Calculations on Rb2CaH4 [I4/mmm, tetragonal] with r²SCAN yield a formation energy of -0.43 eV/atom.
With r2SCAN+rVV10, we obtain for LiGdHg7Cd7Te8Se8 [Pm, monoclinic] a formation energy of -0.53 eV/atom.